Cu5NiLu6Si6 (P-62m) / r²SCAN / solar-weighted absorptance of a planar surface: 42 % / −ε′/ε″ (633 nm): 0.60 / R(633 nm): 63 % / reflectance contrast between polarisations at 633 nm: 11 points / ω_p,mid/ω_p,max (principal values): 1
Ti2Ag2In (I4/mmm) / r²SCAN / solar-weighted absorptance of a planar surface: 43 % / −ε′/ε″ (300 nm): 0.00 / R(300 nm): 38 % / visible light transmission (VLT) at 10 nm film thickness: 27 % / reflectance contrast between polarisations at 300 nm: 4 points / ω_p,mid/ω_p,max (principal values): 1
Mg3Hg2 (P4/mbm) / r²SCAN / solar-weighted absorptance of a planar surface: 17 % / −ε′/ε″ (633 nm): 1.16 / R(633 nm): 79 % / visible light transmission (VLT) at 10 nm film thickness: 21 %
Mo2BC (Cmcm) / r²SCAN / solar-weighted absorptance of a planar surface: 38 % / −ε′/ε″ (633 nm): 0.00 / R(633 nm): 63 % / visible light transmission (VLT) at 10 nm film thickness: 12 % / reflectance contrast between polarisations at 633 nm: 13 points